First-principles data

Calculations on the gallium-gallium pair (GaZr–GaZr) in monoclinic ZrO2 (charge -1, spin 1/2, about C1 symmetry, nucleus: O with 1 Ga at 1.91 Å and 2 Zr at 2.10 to 2.13 Å, 2.77 Å from the atom with the most spin) with r2SCAN on HSE06 geometries (remark: this charge is never the stable one; in a test radical the isotropic part was over 25% off the all-electron value) yield a ¹⁷O isotropic hyperfine coupling constant of -3.66 MHz and an anisotropic ¹⁷O hyperfine coupling constant b (A∥ = a + 2b) of -3.77 MHz.

Calculations on the silicon-vacancy pair (SiAl–VO) in theta-Al2O3 (charge 0, spin 1/2, on the Al site with 4 O at a mean 1.77 Å and the O site with 3 Al at a mean 1.79 Å, about C1 symmetry, nucleus: O with 3 Al at 1.76 to 1.86 Å, 3.36 Å from the atom with the most spin) with HSE06 yield a ¹⁷O isotropic hyperfine coupling constant of -33.6 MHz, an anisotropic ¹⁷O hyperfine coupling constant b (A∥ = a + 2b) of -2.63 MHz, an oxygen-17 quadrupole coupling constant (QCC) of 4.22 MHz, a η of 0.08, a local spin population from Voronoi analysis of 0.023 electrons and a local s-channel spin population (PAW-sphere projection) of 0.004 electrons.